DFT results

When interstitial C near the interface of SiO2 on 4H-SiC(1-100) (5.1 Å into the amorphous SiO2 from interface 2, bonded to 1 O + 1 Si at charge +2, bonded to 1 O + 2 Si at charge -2) is calculated with TASK (remark: one site in one model; shallow levels aren't counted; includes a wider rearrangement of the stack; the defect moves or rebonds away from this site), the stable charge state at the VBM of 4H-SiC is 2 e and the stable defect charge in the n-type limit (E_F = E_CBM) of 4H-SiC is 0.00 e.